With HSE06, we obtain for a neutral Rh-site vacancy (V_Rh) in Zn₄RhSc in F-43m, no. 216 (24-atom supercell, referenced to the pure elements) (remark: doubtful: it includes the strain energy of another functional's geometry) a defect formation enthalpy ΔHf of 4.14 eV.
Calculations on a neutral Se-site vacancy (V_Se) (next to 1 Hg and 3 Zn) in ordered Hg₀.₅Zn₀.₅Se in Pmn2₁, no. 31 (32-atom supercell, referenced to the pure elements) with HSE06 yield a defect formation enthalpy ΔHf of 2.22 eV.
With LDA, we obtain for a neutral Au-site vacancy (V_Au) (site 4 of 4) in InAgAu in P3m1, no. 156 (48-atom supercell, referenced to the pure elements) (remark: doubtful: it includes the strain energy of another functional's geometry) a defect formation enthalpy ΔHf of 0.92 eV.
With vdW-DF-cx, we obtain for a neutral Sc-on-Ir antisite (Sc_Ir) in CsCl-type IrSc (Ir-rich case, periodic cell with 32 atoms) (remark: doubtful: it includes the strain energy of another functional's geometry) a defect formation enthalpy ΔHf of 4.40 eV.
Calculations on neutral interstitial Si (Siᵢ) in CoHfSi in Pnma, no. 62 (24-atom supercell, referenced to the pure elements) with r2SCAN yield a defect formation enthalpy ΔHf of 2.95 eV.
Calculations on a neutral Zr vacancy in ZrTi2VN4 in F222 (32-atom cell, from the pure elements) with r2SCAN yield a defect formation enthalpy ΔHf of 3.61 eV.
With r2SCAN+SOC, we obtain for a neutral Cd vacancy (site 1 of 4) in Cd4HgZn3Se8 in Cm (32-atom cell, from the pure elements) (remark: doubtful: it includes the strain energy of another functional's geometry) a defect formation enthalpy ΔHf of 3.41 eV.
With PET-OMAD-S (machine-learned potential), we obtain for a neutral Se vacancy in AgCu2SnSe4 in I-42m (32-atom cell, from the pure elements) a defect formation enthalpy ΔHf of 1.44 eV.